B3LYP-D4/C-PCM gives the second transition state in the aqueous oxidation of the Si-C bond of Si(OH)F2-CH2SiH3 (a cluster model of SiC or SiCO) by HO2⁻ (3 further explicit waters, etchant at 1 mol/L, multistep oxidation; at this point: C-O forms, Si-C breaks and O-O breaks) a Si–C distance to the leaving group of 2.116 Å and a magnitude of the imaginary wavenumber of 530 cm^-1. ωB97X-D3(BJ) gives the gas-phase protolysis Si(CH3)(N(CH3)2)(NH2)2 + NH3 → Si(N(CH3)2)(NH2)3 + CH4 a distance between the Si and C atoms of the reacting bond in the first reactant of 1.87 Å, a Mayer bond order in reactant 1 of the Si–C bond involved in the reaction of 1.13, a first reactant's Hirshfeld charge on silicon of 0.45 e, a separation between the H and N atoms of the second reactant's reacting bond of 1.01 Å and a H–N Mayer bond order in the second reactant (reacting bond) of 1.00. ωB97X-D3(BJ) gives the gas-phase reaction MoOCl4 + Si(CH3)(OSiH3)3 → Mo(OSi(OSiH3)3)(CH3)Cl4 (second reactant: a molecular model of a methyl; surface modeled: a low-k organosilicate) (remark: the new group bends back onto the metal, which a surface may not allow) a silicon–carbon distance across the broken bond in the product of 3.61 Å, a Mayer bond order of the broken Si-C bond in the product of 0.00, a length of the newly formed Mo–C bond in the product of 2.12 Å, a Mayer bond order of the new Mo-C bond in the product of 1.08, a length of the newly formed Si–O bond in the product of 1.68 Å and a Mayer bond order of the new Si-O bond in the product of 0.89. B3LYP-D4/C-PCM gives the first intermediate in the aqueous cleavage of the Si-C bond of SiF3-C6H5 (a cluster model of a low-k film, as made or after a plasma) by F⁻ (3 further explicit waters, etchant at 1 mol/L, associative path; at this point: adduct) a Si–C distance to the leaving group of 1.869 Å. ωB97X-D3(BJ) predicts that the transition state of the gas-phase insertion Si(CH3)3(N(CH3)2) + GeH2 → CH3GeH2Si(CH3)2N(CH3)CH3 (on the singlet potential energy surface) has a d(Si–C) of the breaking bond of 2.24 Å, a Mayer bond order of the breaking Si–C bond of 0.54, a Si···Ge separation in the nascent bond of 2.47 Å, a Mayer's bond order for the nascent silicon-germanium bond of 0.65, a Ge···C separation in the nascent bond of 2.24 Å and a Mayer's bond order for the nascent germanium-carbon bond of 0.60. ωB97X-D3(BJ) predicts that the transition state of the gas-phase reaction Hf(CH3O)(MeCp)2(CH3) + cyclo[OSiH2OSiH2OSiH2] → Hf(OSiH2OSiH2OSiH2(cyclo[C(CH3)CHCHCHCH]))(CH3O)(MeCp)(CH3) (singlet path; second reactant: a molecular model of a siloxane ring of three Si; surface modeled: silica) has a Si···C separation in the nascent bond of 2.17 Å and a Mayer's bond order for the nascent silicon-carbon bond of 0.55. B3LYP-D4/C-PCM predicts that the first transition state in the aqueous cleavage of the Si-C bond of SiF3-CH2CH2SiH3 (a cluster model of SiC or SiCO) by F⁻ (3 further explicit waters, etchant at 1 mol/L, associative path; at this point: Si-F forms and Si-O forms) has a Si–C distance to the leaving group of 1.864 Å and a magnitude of the imaginary wavenumber of 88 cm^-1. ωB97X-D3(BJ) gives the transition state of the gas-phase protolysis Si(CH3)3(N(CH3)2) + PH3 → CH3N(CH3)Si(CH3)2PH2 + CH4 (on the singlet potential energy surface) a d(Si–C) of the breaking bond of 2.22 Å, a Mayer bond order of the breaking Si–C bond of 0.52, a d(H–P) of the breaking bond of 1.94 Å, a Mayer bond order of the breaking H–P bond of 0.35, a Si···P separation in the nascent bond of 2.78 Å and a Mayer's bond order for the nascent silicon-phosphorus bond of 0.41. B3LYP-D4/C-PCM gives the second transition state in the aqueous cleavage of the Si-C bond of Si(OH)3-CH2F (a cluster model of a low-k film, as made or after a plasma) by OH⁻ (3 further explicit waters, etchant at 1 mol/L, associative path; at this point: Si-C breaks and H transfer) a Si–C distance to the leaving group of 2.791 Å and a magnitude of the imaginary wavenumber of 280 cm^-1. ωB97X-D3(BJ) predicts that the transition state of the gas-phase reaction Al(CH3CH(CH3)O)(CH3)2 + SiF(OSiH3)3 → Al(CH3CH(CH3)O)(CH3)F + Si(CH3)(OSiH3)3 (singlet path; second reactant: a molecular model of a fluoride; surface modeled: silica) has a Si···C separation in the nascent bond of 2.21 Å and a Mayer's bond order for the nascent silicon-carbon bond of 0.58. B3LYP-D4/C-PCM predicts that the second transition state in the aqueous cleavage of the Si-C bond of SiF3-CH2Si(OH)3 (a cluster model of SiC or SiCO) by F⁻ (3 further explicit waters, etchant at 1 mol/L, associative path; at this point: Si-F forms and 3 H transfers) has a Si–C distance to the leaving group of 1.923 Å, a magnitude of the imaginary wavenumber of 186 cm^-1, an interatomic distance r(Si-F) for the developing bond of 2.182 Å and an angle between the incoming and leaving groups at the reaction center of 87 deg. B3LYP-D4/C-PCM predicts that the first transition state in the aqueous cleavage of the Si-C bond of Si(OH)F2-CH2SiH3 (a cluster model of SiC or SiCO) by OH⁻ with N(CH3)4⁺ (3 further explicit waters, etchant at 1 mol/L, its parts already together, associative path; at this point: Si-O forms and 2 H transfers) has a Si–C distance to the leaving group of 1.855 Å, a magnitude of the imaginary wavenumber of 348 cm^-1, an interatomic distance r(Si-O) for the developing bond of 2.246 Å and an angle between the incoming and leaving groups at the reaction center of 86 deg. ωB97X-D3(BJ) predicts that the gas-phase ligand exchange SiH2(CH3)(N(CH3)2) + BH3 → SiH3N(CH3)2 + BH2CH3 has a distance between the Si and C atoms of the reacting bond in the first reactant of 1.87 Å, a Mayer bond order in reactant 1 of the Si–C bond involved in the reaction of 1.10, a first reactant's Hirshfeld charge on silicon of 0.36 e, a separation between the B and H atoms of the second reactant's reacting bond of 1.20 Å, a B–H Mayer bond order in the second reactant (reacting bond) of 0.98 and a Hirshfeld charge at the B center of the second reactant of 0.18 e. ωB97X-D3(BJ) predicts that the TS of the ligand exchange SiH(CH3)3(g) + SiCl(CH3)3(g) → SiHCl(CH3)2(g) + Si(CH3)4(g) (step 2 of 2 on the singlet surface) has a Si–C separation for the bond created by the reaction of 1.93 Å and a Mayer bond index of the Si-C bond that the reaction creates of 0.92. ωB97X-D3(BJ) gives the transition state of the gas-phase ligand exchange Mo(CH2CHCH2)Cp(CO)2 + SiH2Cl2 → MoHCp(CO)2 + SiHCl2CH2CHCH2 (on the singlet potential energy surface) a Si···C separation in the nascent bond of 2.19 Å and a Mayer's bond order for the nascent silicon-carbon bond of 0.61. B3LYP-D4/C-PCM predicts that the first transition state in the aqueous cleavage of the Si-C bond of SiF3-CH2OH (a cluster model of a low-k film, as made or after a plasma) by acid hydrolysis with H3O⁺ (3 further explicit waters, etchant at 1 mol/L, associative path; at this point: Si-O forms and 2 H transfers) has a Si–C distance to the leaving group of 1.894 Å, a magnitude of the imaginary wavenumber of 826 cm^-1, an interatomic distance r(Si-O) for the developing bond of 1.919 Å and an angle between the incoming and leaving groups at the reaction center of 86 deg.